Simulation summary

Crystal & Symmetry & System & Method & Remark & Result \\
\hline
Ti₃Si₃CN₅ & P3m1, #156 & - & MACE-MPA-0 (machine-learned potential) & - & volume 10 Å^3/atom \\
ZnMgSe₂ & Cm, #8 & - & DFT-HSE06 & - & volume 25 Å^3/atom \\
Cr₅CuSe₈ & F4̄3m, #216 & (001) biaxial strain, ε_∥ = +2.4%, ε_⊥ = 0 & PBEsol+DMFT & - & max. long-lived d moment (PM state) 4.041 μB; largest instantaneous d-electron local moment 4.172 μB \\
RhBaO₃ & P6₃/mmc, #194 & - & DFT-r2SCAN & doubtful: two programs disagree under PBEsol & 193 nm extinction coefficient 1.141 \\
Fe5Pt4Ni4 & I4/m & at 4 GPa & DFT-PBEsol & - & ΔV/V -1.786 % \\
Cu₂Ir₉Fe & P4/mmm, #123 & - & PET-OMat-S (machine-learned potential) & - & heat of formation 0.1 eV per atom \\
GaY₄Mg₃ & P4/mmm, #123 & (001) in-plane biaxial strain of +3% & DFT-PBEsol & - & DOS within ~0.2 eV of E_F 1.063 states/eV per atom; strain energy 6.543 meV/atom; average in-plane stress (tensile positive) 1.454 GPa \\
Au3BiO6 & Cmmm & - & SevenNet-l3i5 (machine-learned potential) & without LO-TO splitting & highest-frequency Γ mode without LO–TO splitting 515 1/cm \\
C5H13N3O3 & P-1 & -1% biaxial strain in the (001) plane & rev-vdW-DF2 & doubtful & electron effective mass m* 6.36 m₀ \\
GaCu₂AgS₄ & Pmn2₁, #31 & using the AgCd₂GaS₄ cell parameters & DFT-PBEsol & - & DOS within ~0.4 eV of E_F 0.838 states/eV per atom \\
Ni₂PdPtFe₆ & P4mm, #99 & (001) in-plane biaxial strain of -4.5% & HISS & doubtful: the run may have ended in a false, metastable or unconverged electronic or spin state & DOS within ~0.2 eV of E_F 0.331 states/eV per atom; spin polarisation near the Fermi level -40.83 % \\
Cu₃Pt & Pm3̄m, #221 & (110) biaxial strain, ε_∥ = +2%, ε_⊥ = 0 & EAM (force field) & - & strain energy 9.740 meV/atom; average in-plane stress (tensile positive) 6.122 GPa \\